Simulation summary

Compound  Space group  Case  Functional  Remark  Result
YCuInGa4  P4/mmm  -  GGA-PBEsol  -  lowest zone-center optical phonon frequency (negative if imaginary) 75.84 1/cm
monoclinic CaAg₂SiSTe₃  Cm  -  r2SCAN meta-GGA  -  lowest zone-center optical phonon frequency (negative if imaginary) 13.71 1/cm; mean electronic dielectric constant ε_∞ 7.258; long-wavelength index of refraction (isotropic average) 2.694
cubic LiRuIn₂  Fm3̄m  -  GAM  -  lowest zone-center optical phonon frequency (negative if imaginary) 154.1 1/cm
orthorhombic MgP₂  Pna2₁  -  GGA-PBEsol  -  lowest zone-center optical phonon frequency (negative if imaginary) 61.06 1/cm; mean electronic dielectric constant ε_∞ 7.884; isotropic average of the lattice thermal conductivity tensor at 300 K 9.021 W m⁻¹ K⁻¹; lattice thermal conductivity (κ_xx + κ_yy + κ_zz)/3 at 300 K with one isotope per element 9.090 W m⁻¹ K⁻¹; long-wavelength index of refraction (isotropic average) 2.808
hexagonal Ti₆InSi  P6̄m2  -  HSE06 hybrid DFT  -  lowest zone-center optical phonon frequency (negative if imaginary) 141.1 1/cm
trigonal RbPtO₆I  P312  under biaxial strain of -1.6% in the (112̄0) plane  GGA-PBEsol  -  lowest zone-center optical phonon frequency (negative if imaginary) 71.65 1/cm; mean electronic dielectric constant ε_∞ 4.200; long-wavelength index of refraction (isotropic average) 2.049
monoclinic Al₂C₃  C2/m  -  GGA-PBEsol  doubtful: it relaxed to a cell whose proportions differ from the given one's by over 8%  lowest zone-center optical phonon frequency (negative if imaginary) -330.6 1/cm
CaMgGa3  I-4m2  on the lattice of CaZnGa3  r2SCAN meta-GGA  -  lowest zone-center optical phonon frequency (negative if imaginary) 97.32 1/cm
hexagonal SrPt₂Ag₃  P6/mmm  -  GGA-PBEsol  -  lowest zone-center optical phonon frequency (negative if imaginary) 55.06 1/cm
Ti2Nb2CN3  P4mm  -  GGA-PBEsol  -  lowest zone-center optical phonon frequency (negative if imaginary) 150.4 1/cm
tetragonal LaZr₂Ir₂  I4/mmm  -  r2SCAN meta-GGA  -  lowest zone-center optical phonon frequency (negative if imaginary) 72.86 1/cm
LuBrI2  P21/m  -  r²SCAN+D3(BJ)  -  lowest zone-center optical phonon frequency (negative if imaginary) 30.25 1/cm; mean electronic dielectric constant ε_∞ 4.131; long-wavelength index of refraction (isotropic average) 2.032